1. TiFeCo2Sb2 [P-4m2]: r²SCAN formation energy -0.29 eV/atom
2. Na2Hg3In(0001) slab [No. 187]: r²SCAN (remark: on the Hg side of (0001), C nearest to Hg, O to Hg and Na) energy barrier for dissociating gaseous CO2 on the surface (r²SCAN) 3.05 eV, Ea(CO2* dissociation, r2SCAN) 3.14 eV, r²SCAN transition state energy for dissociative chemisorption of CO2 3.05 eV, r2SCAN dissociative adsorption energy of CO2 (adjacent fragments) 2.92 eV
3. LiNdSi [No. 129]: vdW-DF-cx (remark: 4f moments left out) magnetization M 0.00 Bohr magnetons per atom
4. Zr3NbN4(100) slab [No. 65]: RPBE ΔE_ads(CO) at the RPBE level -1.07 eV